{"formula": "VAl3Ge", "sg": "R-3m, no. 166", "xc": "r²SCAN", "ΔEf [eV per atom]": -0.1}
{"formula": "CaNH (calcium imide)", "sg": "R3m, no. 160", "xc": "r2SCAN, averaged at 300 K", "average hole effective mass [mₑ]": 0.84}
{"formula": "LuAu2", "sg": "I4/mmm, no. 139", "xc": "isotropic Eliashberg theory in r2SCAN", "r2SCAN-based critical temperature within the isotropic Migdal–Eliashberg formalism [K]": 0.0}
{"formula": "In7GeIrO8", "sg": "F-43m", "case": "temperature: 300", "xc": "Boltzmann equation in PET-MAD, on a structure that the potential relaxed and DFT didn't", "relative coherence contribution to the lattice thermal conductivity at 300 K (BTE, machine-learned potential) [%]": 5, "four-phonon scattering fraction for heat-carrying phonons at 300 K (BTE, MLIP) [%]": 9, "phonon MFP at 50% of cumulative κL at 300 K from the Boltzmann transport equation with an MLIP [nm]": 93.8}
{"formula": "Cs2TeSeS", "sg": "Cc, no. 9", "xc": "r2SCAN+rVV10", "ΔEf [eV per atom]": -1.0}
{"formula": "Hf4Zr4N", "sg": "P3m1", "xc": "GGA-PBE", "density ρ [g/cm^3]": 9.67, "decomposition energy (negative if stable) [meV atom⁻¹]": 3, "atomization energy per atom [eV per atom]": 6.60, "electronic density of states at the Fermi level N(EF) [per eV per atom]": 0.66}
{"formula": "BaSiSe3", "sg": "Cmc21, no. 36", "xc": "r2SCAN+rVV10", "net magnetization [μB/atom]": 0.0}
{"formula": "CsPd4P3", "sg": "P4/mmm, no. 123", "xc": "r²SCAN", "net magnetization [μB/atom]": 0.0}